When Mn$_6$Ni$_{16}$P$_7$ (space group Fm-3m) is calculated with DFT-LDA (remark: doubtful: it includes the strain energy of another functional's geometry), the formation energy per atom is -0.4 eV per atom. When theta-TaN (space group P-6m2) is calculated with WC, the density of states within about 0.2 eV of the Fermi energy is 0.035 states/eV per atom. We ran GGA-PBE on TaNbSe$_5$ (space group P2/m) (remark: doubtful: it includes the strain energy of another functional's geometry) and found that its formation energy per atom is -0.4 eV per atom. When the (110) face of NbAs$_2$ (space group C2/m) (film thickness 12.4 Å) is calculated with GGA-PBE (remark: doubtful: it includes the strain energy of another functional's geometry), the surface formation energy is 1.3 J m⁻². When the Al$_\text{Si}$ defect (site 2 of 6) in ordered Sn$_{0.2}$Ge$_{0.2}$Si$_{0.6}$ (space group R3m) (on 1 of 18 sublattice sites) is calculated with GGA-PBEsol (remark: doubtful: it relaxed to a cell whose proportions differ from the given one's by over 8%), the density of states within about 0.4 eV of the Fermi energy is 0.104 states/eV per atom. We ran rev-vdW-DF2 on the V$_\text{Ge}^{0}$ defect (next to 6 Te) in SnGe$_2$SeTe$_2$ (space group P3m1) (24-atom supercell, elemental reference states) and found that its formation energy is 0.6 eV. We ran SCAN on a neutral S-on-Se antisite (site 2 of 3) in ZrPtSSe3 (space group P3m1) (24-atom cell, from the pure elements) (remark: doubtful: it includes the strain energy of another functional's geometry) and found that its formation energy is -0.5 eV. When a 2D sheet of InGaSSe (space group R3m) (2-layer slab) is calculated with PBE0@PBE (remark: doubtful), the ionisation energy is 6.6 eV. When a sheet of Ge4H (with Cl for the outermost H) is calculated with BLYP, the electron affinity χ is 5.4 eV. When InPb$_3$Al$_8$ (space group P-3m1) is calculated with GGA-PBE, the mean atomic volume is 22 Å³/atom. We ran r²SCAN on the Pb$_\text{In}$ defect (site 3 of 3) in ordered InP$_{0.6}$As$_{0.4}$ (space group Cm) (on 1 of 15 sublattice sites) and found that its lattice parameter a is 7.365 angstrom, its cell length b is 21.25 angstrom, its lattice parameter c is 4.262 angstrom, its ⟨d$_{NN}$⟩ (dopant site, 4-fold coordination) is 2.748 angstrom and its relative change in mean atomic volume is 1.680 %. When the (010) face of AgBiS (space group Pnma) (film thickness 4.4 Å) is calculated with GGA-PBEsol (remark: doubtful: it includes the strain energy of another functional's geometry), the surface formation energy is 0.3 J m⁻².